First-principles data

rev-vdW-DF2 gives an ordered monolayer of the thiol C4H10S (R-SH → RS* + H*, R = butyl, H* on a surface anion) on bare tetragonal SrTiO3(001), SrO-ended (4.95 molecules per nm², 3 per cell) (remark: this kind of calculation missed its lab check; such tilts were far too large; protons moved, so the layer isn't quite the equation's product) a mean tilt of the tails from the surface normal of 21.3 degrees.

rev-vdW-DF2 predicts that an ordered monolayer of the thiol C6HF5S (R-SH → RS* + H*, R = pentafluorophenyl, H* on a surface anion) on clean anatase TiO2(101) surface (surface density 2.07 molecules per nm², 2 in each cell) (remark: this kind of calculation missed its lab check; such tilts were far too large) has a mean tilt of the tails from the surface normal of 62.5 degrees.